Computed values

fluorinated m-HfO₂(1̄11) slab with 18.3 F atoms per nm² of surface, F atom (bonded to Mo, and to Hf of the surface) of intact adsorbed MoF6, adsorption density 0.76 nm⁻²
functional: r2SCAN+rVV10
remark: the surface is metastable, as it has a lower form; a bond of the surface opens
bond length F-Mo: 1.91 Å
bond length F-Hf (to the surface): 2.37 Å
height above the adsorbate-free surface's top heavy atom: 0.1 Å